Calculated properties

formula; symmetry; system; theory; remark; energy relative to the C2/m order with 50% unlike pairs [meV/atom]
Pt3S2Se4; C2/m; ordering with C2/m symmetry, 44% of pairs unlike; optB88-vdW; doubtful: it includes the strain energy of another functional's geometry; 1.286